First-principles data

formula & space group & case & theory & remark & result \\
\hline
T′-La2CuO4 & No. 139 & -1% isotropic strain within the (001) plane & vdW-DF3-opt1 & - & theoretical band gap 0.0 eV \\
LaCoGa5 & No. 123 & - & PET-OMat-S (machine-learned potential) & - & volume 19 Å³ per atom \\
HfPd4Au & No. 216 & - & OFR2 & - & formation energy -0.4 eV per atom \\
K2HOCl & No. 11 & +1% [001] uniaxial strain & DFT (r2SCAN) & without LO-TO splitting & highest zone-center phonon 3775 cm⁻¹ \\